Simulation summary

Crystal & Case & Method & Remark & ΔBE(Ni 2p3/2) vs. the substrate peak [eV] & Initial-state term of ΔE_B(Ni 2p3/2) relative to the substrate line [eV] & Ni 2p3/2 core-level shift from the substrate line (final-state part only) [eV] \\
\hline
bare NiSi(010), in the setting Pnma, whose b is the shortest axis & surface Ni atom (bonded to 4 Si, and to C and Ga of the adsorbate; 0.4 Å above the adsorbate-free surface's top heavy atom) beside intact adsorbed GaEt3, coverage 0.89 per nm² & r²SCAN ΔSCF on r²SCAN+rVV10 geometries & its lab check passed, but had no case like this; the thin slab distorts; the surface is metastable, as it has a lower form; partly dissociated, with a bond stretched by over 18%; at best metastable, as a reacted form is lower & -0.53 & -0.51 & -0.02 \\